DFT results

tetragonal Ag2 Au5 Cu1 (I4/mmm)
functional: r²SCAN
minimum Au–Au interatomic distance: 2.83 Å
NN Cu–Au separation: 2.83 Å
minimum Ag–Ag interatomic distance: 2.86 Å

Rb2Cr2O7 (C2/c)
functional: r²SCAN
principal component of the electric field gradient at the rubidium site: -1.72 ×10²¹ V/m²
quadrupole asymmetry parameter for rubidium: 0.56
magnitude of the Rb quadrupole coupling constant: 5.56 MHz
highest Rb NQR frequency: 2.93 MHz
principal component of the electric field gradient at the chromium site: 3.19 ×10²¹ V/m²
quadrupole asymmetry parameter for chromium: 0.32

triclinic Fe5 O24 P6 Sb1 (P1)
functional: r²SCAN+U
calculated minimum direct band gap: 1.80 eV
calculated band gap with SOC: 1.69 eV

tetragonal N5 Y4 Zr1 (I4/m)
functional: r²SCAN
principal component of the electric field gradient at the yttrium site: 3.34 ×10²¹ V/m²
quadrupole asymmetry parameter for yttrium: 0.17
principal component of the electric field gradient at the zirconium site: 7.79 ×10²¹ V/m²
quadrupole asymmetry parameter for zirconium: 0.00
magnitude of the Zr quadrupole coupling constant: 33.2 MHz
highest Zr NQR frequency: 9.95 MHz

monoclinic La4 Ni2 Pd5 (P2/m)
functional: r²SCAN
remark: metallic, and in good metals electrons carry most of the heat
Pugh ratio (K/G): 3.58
speed of sound (longitudinal): 3.75 km s⁻¹
transverse elastic wave velocity v_t: 1.69 km s⁻¹
average acoustic velocity: 1.91 km s⁻¹
θ_Debye: 204 K
κ_L,min: 0.51 W m-1 K-1

tetragonal Co1 Mn2 Pd1 (P4/mmm)
functional: r²SCAN
imaginary dielectric function ε_2 (interband only) at 3 eV: 15
imaginary dielectric function ε_2 (interband only) at 5 eV: 8.6

hexagonal Fe1 Ge1 Mn1 (P-62m)
functional: r²SCAN + SOC
MAE per unit volume: 3.80 MJ/m³
anisotropy energy E_ani: 0.47 meV per magnetic atom
μ₀H_a: 6.2 T
κ (magnetic hardness): 1.42
upper bound on (BH)_max: 474 kJ/m³
spin magnetization μ₀M: 1.54 T

hexagonal Hf4 Sc3 (P6_3/m)
functional: r²SCAN
principal component of the electric field gradient at the scandium site: 2.82 ×10²¹ V/m²
quadrupole asymmetry parameter for scandium: 0.22
magnitude of the Sc quadrupole coupling constant: 15.0 MHz
highest Sc NQR frequency: 3.20 MHz

orthorhombic C2 Co1 Y1 (Amm2)
functional: r²SCAN
bare Drude plasma energy: 2.20 eV
lowest of the three principal unscreened plasma energies: 1.96 eV
lowest plasmon energy ħω_pl: 15.72 eV
solar energy absorption of an opaque layer: 56 %
visible light transmittance of a 10 nm film: 39 %
width of the hyperbolic region: 0.15 eV

monoclinic Mn1 Ni1 P2 Zr4 (Pm)
functional: r²SCAN
zirconium 4d occupation number per atom: 3.2
occupied Zr 4d band center relative to the Fermi level: -1.98 eV
manganese 3d occupation number per atom: 5.7
occupied Mn 3d band center relative to the Fermi level: -2.49 eV
nickel 3d occupation number per atom: 8.8
occupied Ni 3d band center relative to the Fermi level: -2.25 eV

tetragonal Ni2 Ru1 V1 (I-4m2)
functional: r²SCAN
ħω_p: 4.33 eV
RMS Fermi velocity: 2.97 ×10⁵ m/s
ρ·λ: 8.79 ×10⁻¹⁶ Ω m²
transport spin polarization: -10 %

rhombohedral Ge7 Sn1 Te8 (R3m)
functional: r²SCAN+rVV10
tellurium 5s occupation number per atom: 1.8
occupied Te 5s band center relative to the valence band maximum: -11.73 eV
tellurium 5p occupation number per atom: 4.1
occupied Te 5p band center relative to the valence band maximum: -3.37 eV

monoclinic In1 Rb1 Si1 Te4 (P2_1/m)
functional: r²SCAN+rVV10
magnitude of the In quadrupole coupling constant: 150 MHz
highest In NQR frequency: 24.9 MHz
principal component of the electric field gradient at the silicon site: 0.74 ×10²¹ V/m²
quadrupole asymmetry parameter for silicon: 0.51

rhombohedral Cd1 Cl8 Li3 Tl3 (R-3m)
functional: r²SCAN+rVV10
average volume per atom: 24.4 Å³ per atom

monoclinic Bi1 La4 Sb2 Se1 (P2/m)
functional: r²SCAN+rVV10
bare Drude plasma energy: 3.05 eV
lowest plasmon energy ħω_pl: 0.87 eV
transparency window width above the plasmon energy: 0.23 eV
solar energy absorption of an opaque layer: 64 %
visible light transmittance of a 10 nm film: 42 %
width of the hyperbolic region: 0.00 eV

vacancy-ordered double perovskite Rb2PdCl6 (Fm-3m)
functional: r²SCAN+rVV10
avg. Bader charge (Rb): 0.87 e
avg. Bader charge (Pd): 1.04 e
avg. Bader charge (Cl): -0.46 e